Computed values

Within r2SCAN, rhombohedral FeNi2Au in R-3m, rhombohedral is found to have an average DOS within approximately ±0.2 eV of the Fermi level of 0.863 states/eV per atom, a Fermi-surface average of v_F of 3.754 10⁵ m/s, a spin polarization near E_F of -67.64 % and a highest spin moment of any atom of 3.108 μB. Within TM, cubic MnCo2Sn in Fm-3m, cubic ((111)-plane biaxial strain: +1.5%) is found to have an average DOS within approximately ±0.2 eV of the Fermi level of 0.356 states/eV per atom, a Fermi-surface average of v_F of 5.058 10⁵ m/s, a spin polarization near E_F of 75.43 % and a highest spin moment of any atom of 3.189 μB. When unstrained MnCo2Sn (L2_1, Fm-3m) is measured, the ordered moment is 3.6 μB (for Mn).